Calculated properties

isolated neutral Br–Rb atom pair, lowest electronic state found, spin-unrestricted by scalar-relativistic r2SCAN => ⟨S²⟩ value at R = 2.2 Å 0.00, ⟨S²⟩ value at R = 2.4 Å 0.00
ZnO, As_O, charge 0, spin 1/2, about Cs symmetry, nucleus: O with 4 Zn at 1.97 to 1.98 Å, 3.21 Å from the atom with the most spin by r2SCAN on HSE06 geometries => oxygen-17 quadrupole coupling constant (QCC) -0.95 MHz, N↑ − N↓ in the atom's Voronoi cell 0.067 electrons